Computed values

- Cd3Se2Te (space group P3m1), (11-20) surface, 9.0 Å film: DFT-PBE electron affinity 4.26 eV
- monoclinic Sn3SiGe2C6(010) slab (space group Cm, No. 8), 15.3 Å slab: DFT-PBE electron affinity 4.49 eV
- orthorhombic WCu2S2Se2 (space group Fmm2, No. 42), 2D sheet, 2 layers thick: PBE+D3(BJ) (remark: doubtful) electron affinity 4.38 eV
- In3GaAlSb5 (space group R3m), (11-20) surface, 4.5 Å film: DFT-PBEsol electron affinity 3.78 eV
- trigonal AlIn3P4(11-20) slab (space group P3m1, No. 156), 6.1 Å slab: PBEsol+D3 electron affinity 4.24 eV
- hexagonal WSTe (space group P6_3mc, No. 186), 2D sheet, 1 layer thick: r²SCAN+rVV10 (remark: doubtful) electron affinity 3.05 eV
- rhombohedral GaAlO3(0001) slab (space group R-3, No. 148), 8.8 Å slab: DFT-PBEsol electron affinity 2.96 eV
- monoclinic In4Se3S (space group Pm, No. 6), 2D sheet, 1 layer thick: HSE06@PBE (remark: doubtful) electron affinity 4.08 eV
- monoclinic SnZnO3(001) slab (space group C2/m, No. 12), 17.4 Å slab: HSE06@PBE electron affinity 5.96 eV
- Mg2SnSiN4 (space group I-4), (100) surface, 4.7 Å film: DFT-PBEsol electron affinity 3.59 eV
- tetragonal InAlN2(110) slab (space group P4/mmm, No. 123), 4.4 Å slab: revTPSS electron affinity 3.50 eV
- InP, slab model of the (110) surface, t ≈ 12 Å, outermost P atoms replaced with Sb: BLYP+D3(BJ) electron affinity 3.27 eV